DFT results

Q: What does HSE12s give for Ti₅TaC₄Si₂ in P-3m1?
A: The density of states within about 0.4 eV of the Fermi level is 0.264 states/eV per atom.

Q: What does DFT (PBEsol) give for the neutral point defect Vac_{Mo} (site 1 of 2) in Mo₂WNbC₂ in P2₁ (periodic cell with 24 atoms)?
A: The density of states within about 0.4 eV of the Fermi level is 0.482 states/eV per atom.

Q: What does hybrid DFT (HSE06) give for AlPd₃ in P4/mbm?
A: The density of states within about 0.4 eV of the Fermi level is 0.319 states/eV per atom.

Task: estimate the DFT (PBEsol) result for Ta₃CN₂ in P-6m2.
Answer: density of states within about 0.4 eV of the Fermi level 0.374 states/eV per atom

Task: estimate the DFT (r2SCAN) result for the point defect In_{Zn} in Zn₃CuPd₂Hf₃ in P-62m (16.7% In doping).
Answer: density of states within about 0.4 eV of the Fermi level 0.500 states/eV per atom

Q: What does DFT (PBEsol) give for a neutral Ni vacancy (site 3 of 3) in PtNi3 in I4/mmm (32-atom cell)?
A: The density of states within about 0.4 eV of the Fermi level is 1.472 states/eV per atom, the spin polarisation near the Fermi level is -52.33 %, the net spin moment of the cell is 19.14 μB and the largest spin moment on one atom is 0.868 μB.

Task: estimate the TM result for Ni₃La₄O₈ in I4/mmm.
Answer: density of states within about 0.4 eV of the Fermi level 0.244 states/eV per atom

Q: What does TM give for Al₅InN₃P₃ in P3m1?
A: The density of states within about 0.4 eV of the Fermi level is 0.110 states/eV per atom.

Q: What does hybrid DFT (HSE06) give for Cl substituting for N in V3Ga2N in P4132 (1 in 4)?
A: The density of states within about 0.4 eV of the Fermi level is 0.407 states/eV per atom.

Task: estimate the MGGAC result for ZrVCo4 in F-43m.
Answer: density of states within about 0.4 eV of the Fermi level 0.878 states/eV per atom, spin polarisation near the Fermi level -25.98 % and largest spin moment on one atom 1.772 μB

Q: What does DFT (PBEsol) give for the neutral point defect Vac_{Sc} in Al₂Sc₆CO in Fm-3m (periodic cell with 30 atoms)?
A: The density of states within about 0.4 eV of the Fermi level is 0.462 states/eV per atom.

Task: estimate the DFT (r2SCAN) result for the neutral point defect Sc_{Al} (site 1 of 2) in Al₃AgSc₄ in Pmmm (periodic cell with 32 atoms).
Answer: density of states within about 0.4 eV of the Fermi level 0.750 states/eV per atom